DFT results

r2SCAN gives rhombohedral MgCdO2 (R-3m) a frequency of the most intense Raman mode of 517 1/cm, an integrated intensity of the strongest Raman line as a percentage of the total of 71, a scattering efficiency of the strongest Raman-active phonon of 280 ×10⁻⁹ per cm per sr, a Raman efficiency (total) of 400 ×10⁻⁹ per cm per sr and a mean ε∞ of 4.18.
r2SCAN+rVV10 and r2SCAN gives tetragonal KNiPS4 (P42/mnm) a frequency of the most intense Raman mode of 435 1/cm, an integrated intensity of the strongest Raman line as a percentage of the total of 39, a scattering efficiency of the strongest Raman-active phonon of 400 ×10⁻⁹ per cm per sr, a Raman efficiency (total) of 1000 ×10⁻⁹ per cm per sr and a mean ε∞ of 4.20.